Q: What does r²SCAN+rVV10 give for the (011) surface of Ba2SnTe5 (Pnma) (ending in 0.5 Te (out of 2 Te) over Ba, 1.5 Te (out of 2 Te) and Te)?
A: The outward shift δz of outer Te atoms with respect to mid-slab is -0.47 Å.

Q: What does r²SCAN give for the (100) surface of Ti2Si (I4/mcm) (ending in Ti over Si)?
A: The outward shift δz of outer Ti atoms with respect to mid-slab is -0.18 Å.

Q: What does r²SCAN+rVV10 give for inverse perovskite PbBa3O(100) surface (terminated by half a layer of Ba2O, with BaPb beneath)?
A: The outward shift δz of outer Ba atoms with respect to mid-slab is -0.22 Å and the outward shift δz of outer O atoms with respect to mid-slab is -0.30 Å.

Q: What does r²SCAN give for the (101) surface of Ho2CoIn8 (P4/mmm) (ending in half a plane of In over In and Ho)?
A: The outward shift δz of outer In atoms with respect to mid-slab is -0.08 Å.

Task: estimate the r²SCAN result for CuBaSeF(100) surface (P4/nmm, tetragonal) (CuBaSeF-terminated, with CuBaSeF beneath).
Answer: outward shift δz of outer Ba atoms with respect to mid-slab -0.05 Å, outward shift δz of outer Cu atoms with respect to mid-slab -0.71 Å, outward shift δz of outer Se atoms with respect to mid-slab 0.06 Å and outward shift δz of outer F atoms with respect to mid-slab 0.21 Å

Task: estimate the r²SCAN+rVV10 result for TbRbSe2(0001) surface (R-3m, rhombohedral) (terminated by half a layer of Rb, with Se beneath) (remark: The ionisation energy lies outside the usual range, so it may be wrong).
Answer: outward shift δz of outer Rb atoms with respect to mid-slab -0.33 Å

Q: What does r²SCAN give for the (0001) facet of strontium sulfoapatite (Sr10P6O24S) (Sr-terminated, with 3 O beneath)?
A: The outward shift δz of outer Sr atoms with respect to mid-slab is -0.15 Å.

Q: What does r²SCAN give for Ti5N2(001) surface (C2/c, monoclinic) (Ti-terminated, with Ti and N beneath)?
A: The outward shift δz of outer Ti atoms with respect to mid-slab is -0.49 Å.

Q: What does r²SCAN give for Ru(0001) surface (Ru-terminated, with Ru beneath)?
A: The outward shift δz of outer Ru atoms with respect to mid-slab is -0.07 Å.

Q: What does r²SCAN give for NaCl(110) surface (NaCl-terminated, with NaCl beneath)?
A: The outward shift δz of outer Na atoms with respect to mid-slab is -0.17 Å and the outward shift δz of outer Cl atoms with respect to mid-slab is 0.01 Å.

Task: estimate the r²SCAN result for Pd3Ti2(110) surface (Cmcm, orthorhombic) (Pd-terminated, with Ti beneath).
Answer: outward shift δz of outer Pd atoms with respect to mid-slab -0.28 Å

Q: What does r²SCAN give for the (10-1) surface of BaAu2(SO4)4 (C2/m) (ending in 2 O over 2 O and S2O2)?
A: The outward shift δz of outer O atoms with respect to mid-slab is 0.13 Å.

Q: What does r²SCAN give for Co2CaAs2(103) surface (I4/mmm, tetragonal) (Co-terminated, with As beneath)?
A: The outward shift δz of outer Co atoms with respect to mid-slab is -0.43 Å.

Q: What does r²SCAN+rVV10 give for the (31-1) facet of vendidaite (Al2(SO4)(OH)3Cl·6H2O) (terminated by H (out of O2H3), with 2 H, half a layer of O, H, O2H2 (out of O2H3) and OH beneath)?
A: The outward shift δz of outer H atoms with respect to mid-slab is -0.58 Å.

Q: What does r²SCAN give for the (110) surface of CoPd2Se2 (Ibam) (ending in half a plane of Pd over Se)?
A: The outward shift δz of outer Pd atoms with respect to mid-slab is -0.50 Å.

Task: estimate the r²SCAN+U result for FeK2P2O7(001) surface (P-421m, tetragonal) (terminated by 2 K, with 2 O beneath).
Answer: outward shift δz of outer K atoms with respect to mid-slab -0.33 Å

Task: estimate the r²SCAN result for the (10-11) surface of Ti5Si3 (P63/mcm) (ending in half a plane of Ti over Si).
Answer: outward shift δz of outer Ti atoms with respect to mid-slab -0.27 Å

Q: What does r²SCAN give for InCa(001) surface (I4/mmm, tetragonal) (terminated by half a layer of Ca, with Ca beneath)?
A: The outward shift δz of outer Ca atoms with respect to mid-slab is -0.27 Å.

Task: estimate the r²SCAN+rVV10 result for the (001) surface of Na(H3PO4)(HSO4) (P21) (ending in O over Na).
Answer: outward shift δz of outer O atoms with respect to mid-slab 0.20 Å

Q: What does r²SCAN+rVV10 give for CuRb2Br3(001) surface (Pnma, orthorhombic) (Rb-terminated, with Br beneath)?
A: The outward shift δz of outer Rb atoms with respect to mid-slab is -0.35 Å.

Task: estimate the r²SCAN result for Sn3GaZr5(0001) surface (P63/mcm, hexagonal) (terminated by half a layer of Zr2Ga, with Zr3Sn3 beneath).
Answer: outward shift δz of outer Zr atoms with respect to mid-slab -0.22 Å and outward shift δz of outer Ga atoms with respect to mid-slab -0.06 Å

Task: estimate the r²SCAN result for Cr2LaSi2C(101) surface (P4/mmm, tetragonal) (terminated by half a layer of CrC, with Si beneath).
Answer: outward shift δz of outer Cr atoms with respect to mid-slab -0.12 Å and outward shift δz of outer C atoms with respect to mid-slab -0.07 Å

Q: What does r²SCAN give for Os2LaB2(001) surface (Fddd, orthorhombic) (Os-terminated, with LaB2 beneath)?
A: The outward shift δz of outer Os atoms with respect to mid-slab is -0.26 Å.

Q: What does r²SCAN give for WHoB4(100) surface (Pbam, orthorhombic) (terminated by B (out of HoWB), with B, HoW (out of HoWB) and B beneath)?
A: The outward shift δz of outer B atoms with respect to mid-slab is -0.25 Å.

Task: estimate the r²SCAN result for Al5V2Ge5(001) surface (Cmcm, orthorhombic) (Al-terminated, with Ge beneath).
Answer: outward shift δz of outer Al atoms with respect to mid-slab -0.11 Å

Task: estimate the r²SCAN+rVV10 result for fibrous red P(-111) surface (P-1, triclinic) (terminated by 12 P, with P beneath).
Answer: outward shift δz of outer P atoms with respect to mid-slab 0.02 Å

Task: estimate the r²SCAN result for InAu2Tm2(100) surface (P4/mbm, tetragonal) (terminated by half a layer of In, with Au beneath).
Answer: outward shift δz of outer In atoms with respect to mid-slab -0.20 Å

Task: estimate the r²SCAN result for TiCu4Te4(001) surface (I-42m, tetragonal) (Cu-terminated, with 2 Te beneath).
Answer: outward shift δz of outer Cu atoms with respect to mid-slab -0.28 Å

Task: estimate the r²SCAN+U result for FeCo2O4(011) surface (Imma, orthorhombic) (terminated by half a layer of Fe, with Co beneath).
Answer: outward shift δz of outer Fe atoms with respect to mid-slab -0.15 Å

Task: estimate the r²SCAN+rVV10 result for the (1-11) surface of C30H28CuN8O6S2 (P-1) (ending in H (out of C2H2) over H (out of CH), O, half a plane of C4H6, H, C (out of CH), H, H2N, C2H (out of C2H2) and C).
Answer: outward shift δz of outer H atoms with respect to mid-slab 0.13 Å

Task: estimate the r²SCAN+rVV10 result for Cd3Se2S(010) surface (Cc, monoclinic) (Cd2SeS-terminated, with Cd2Se2 beneath).
Answer: outward shift δz of outer Se atoms with respect to mid-slab 0.24 Å, outward shift δz of outer Cd atoms with respect to mid-slab -0.49 Å and outward shift δz of outer S atoms with respect to mid-slab 0.13 Å

Q: What does r²SCAN give for Pt3NaB(10-11) surface (P6/mmm, hexagonal) (terminated by half a layer of Na, with 3 Pt beneath)?
A: The outward shift δz of outer Na atoms with respect to mid-slab is 0.27 Å.